First-principles data

Q: What does PET-MAD-S 1.6 (machine-learned potential) give for the (100) facet of SrNi2Ge2 in I4/mmm, no. 139 (film thickness 6.3 Å)?
A: The surface energy is 1.12 J m⁻².

Q: What does PET-OMAD-S (machine-learned potential) give for the (111) facet of CuAl3 in Pm-3m, no. 221 (film thickness 9.0 Å)?
A: The surface energy is 0.88 J m⁻².

Q: What does SCAN give for the (010) facet of ZrGe2SiO8 in Cmmm, no. 65 (film thickness 9.6 Å) (remark: doubtful: it includes the strain energy of another functional's geometry)?
A: The surface energy is 1.19 J m⁻².

Q: What does GGA-PBEsol give for the (010) facet of D011 NiAl3 (film thickness 11.0 Å)?
A: The surface energy is 1.71 J m⁻².